Computed values

RuRhAgTi [F-43m]
functional: PBEsol
minimum optical phonon frequency ω<sub>min</sub> at the Γ point (imaginary modes negative): 136.7 cm^-1

ZnO [F-43m], -0.75% biaxial strain in the (001) plane
functional: PBEsol
minimum optical phonon frequency ω<sub>min</sub> at the Γ point (imaginary modes negative): 384.6 cm^-1
direction-averaged lattice contribution to the thermal conductivity at 300 K: 52.97 W m-1 K-1
κ<sub>L</sub> perpendicular to c at 300 K: 51.89 W m-1 K-1
lattice thermal conductivity in the c direction at 300 K: 55.12 W m-1 K-1
isotopically pure lattice thermal conductivity κ<sub>pure</sub> at 300 K, averaged over x, y and z: 59.44 W m-1 K-1
lab value: unstrained ZnO (P63mc): thermal conductivity = 60 W/(m K) (ceramic, 298 K, 0.5% porosity), thermal conductivity = 54 W/(m K) (single crystal, along c, 300 K); unstrained ZnO (wurtzite, P63mc): thermal conductivity = 60 W/(m K) (in the basal plane)

Pt<sub>2</sub>CuAl [P4/mmm, tetragonal]
functional: r²SCAN
minimum optical phonon frequency ω<sub>min</sub> at the Γ point (imaginary modes negative): 97.02 cm^-1

HfNbN<sub>2</sub> [P-6m2, hexagonal]
functional: SevenNet-0 (machine-learned potential)
minimum optical phonon frequency ω<sub>min</sub> at the Γ point (imaginary modes negative): 127.0 cm^-1